Simulation summary

We ran GGA-PBEsol on the tetragonal AlFeO<sub>4</sub> (100) surface (I4<sub>1</sub>md, tetragonal) (9.3 Å thick) (remark: not the ground state) and found that its E<sub>vac</sub> − E<sub>F</sub> is 7.32 eV.

We ran r2SCAN meta-GGA on the tetragonal NiPtCoFe (100) surface (I-4m2, tetragonal) (3.7 Å thick) and found that its E<sub>vac</sub> − E<sub>F</sub> is 4.64 eV.

We ran r2SCAN+D3(BJ) on a sheet of monoclinic ReWS<sub>2</sub>Se<sub>2</sub> (Cm, monoclinic) (1-layer slab) (remark: doubtful) and found that its E<sub>vac</sub> − E<sub>F</sub> is 4.28 eV.

We ran HSE06 hybrid DFT on a (10-10) film of SrPt2CuSi2 (about 11 Å thick (on the ordered crystal's own axes)) and found that its E<sub>vac</sub> − E<sub>F</sub> is 4.55 eV.

We ran r2SCAN meta-GGA on the tetragonal NiPt<sub>2</sub>Mg (100) surface (I4/mmm, tetragonal) (5.9 Å thick) and found that its E<sub>vac</sub> − E<sub>F</sub> is 4.64 eV.

When the tetragonal ordered In<sub>0.5</sub>Ga<sub>0.5</sub>Te (101) surface (I4/mcm, tetragonal) (10.4 Å thick) is calculated with GGA-PBEsol, the E<sub>vac</sub> − E<sub>F</sub> is 4.31 eV.

We ran HISS on the (110) surface of Mg2Zn3Ga4 (Fmmm) (4.4 Å film) (remark: doubtful: the cells may differ in a second way, such as a distortion that only some of them made, so their differences needn't come from the stated change) and found that its E<sub>vac</sub> − E<sub>F</sub> is 4.21 eV.

We ran GGA-PBEsol on the tetragonal SnFe<sub>2</sub>U<sub>2</sub> (100) surface (P4/mbm, tetragonal) (7.2 Å thick) and found that its E<sub>vac</sub> − E<sub>F</sub> is 3.26 eV.

We ran GGA-PBEsol on the monoclinic Bi<sub>3</sub>Sn<sub>2</sub>Au<sub>4</sub> (100) surface (C2/m, monoclinic) (11.8 Å thick) and found that its E<sub>vac</sub> − E<sub>F</sub> is 4.15 eV.

When the simple cubic Po (311) surface (8.0 Å thick) is calculated with r2SCAN meta-GGA, the E<sub>vac</sub> − E<sub>F</sub> is 4.29 eV.

When the trigonal NbTa<sub>2</sub> (10-10) surface (P-3m1, trigonal) (4.0 Å thick) is calculated with WC, the E<sub>vac</sub> − E<sub>F</sub> is 4.20 eV.

We ran GGA-PBEsol on the hexagonal ZnPt<sub>2</sub>Sc (11-20) surface (P6<sub>3</sub>/mmc, hexagonal) (10.6 Å thick) and found that its E<sub>vac</sub> − E<sub>F</sub> is 4.50 eV.

We ran GGA-PBEsol on the tetragonal MoNb<sub>5</sub>Ti<sub>2</sub> (100) surface (I4/mmm, tetragonal) (4.6 Å thick) and found that its E<sub>vac</sub> − E<sub>F</sub> is 4.46 eV.

We ran GGA-PBEsol on the (100) surface of YMnNiGe2 (I-4m2) (8.0 Å film) and found that its E<sub>vac</sub> − E<sub>F</sub> is 4.09 eV.

When the monoclinic AuSc<sub>4</sub>Se<sub>3</sub> (110) surface (P2/c, monoclinic) (9.8 Å thick) is calculated with HSE06 hybrid DFT, the E<sub>vac</sub> − E<sub>F</sub> is 3.15 eV.

When the trigonal Pt<sub>3</sub>GeBi<sub>5</sub> (10-10) surface (P31m, trigonal) (11.4 Å thick) is calculated with GGA-PBEsol, the E<sub>vac</sub> − E<sub>F</sub> is 4.26 eV.

When the monoclinic Zn<sub>4</sub>Ba<sub>3</sub>Ge<sub>2</sub> (110) surface (C2/m, monoclinic) (8.2 Å thick) is calculated with HISS, the E<sub>vac</sub> − E<sub>F</sub> is 3.10 eV.

When the orthorhombic Al<sub>2</sub>NiLu (001) surface (Cmcm, orthorhombic) (16.9 Å thick) is calculated with r2SCAN meta-GGA, the E<sub>vac</sub> − E<sub>F</sub> is 4.04 eV.

When the (11-20) surface of PtAuAg2 (R-3m) (8.4 Å film) is calculated with r2SCAN meta-GGA, the E<sub>vac</sub> − E<sub>F</sub> is 4.47 eV.

When a (001) film of Ni<sub>3</sub>Rh<sub>2</sub> (~13 Å thick ({110} of the parent cubic lattice)) is calculated with HSE06 hybrid DFT (remark: doubtful), the E<sub>vac</sub> − E<sub>F</sub> is 4.40 eV.

We ran DFT-LDA on the tetragonal CuAu<sub>2</sub>Ti (110) surface (P4/mmm, tetragonal) (8.4 Å thick) (remark: doubtful) and found that its E<sub>vac</sub> − E<sub>F</sub> is 4.90 eV.

We ran r2SCAN meta-GGA on a sheet of WTaS<sub>3</sub>Te (remark: doubtful) and found that its E<sub>vac</sub> − E<sub>F</sub> is 5.74 eV.

We ran r2SCAN meta-GGA on the tetragonal PtCo (110) surface (P4/nmm, tetragonal) (7.6 Å thick) and found that its E<sub>vac</sub> − E<sub>F</sub> is 5.09 eV.

We ran HSEsol on the monoclinic FeMnS<sub>3</sub> (010) surface (P2<sub>1</sub>/m, monoclinic) (9.7 Å thick) (remark: doubtful: this k-mesh is coarse for a metal) and found that its E<sub>vac</sub> − E<sub>F</sub> is 5.62 eV.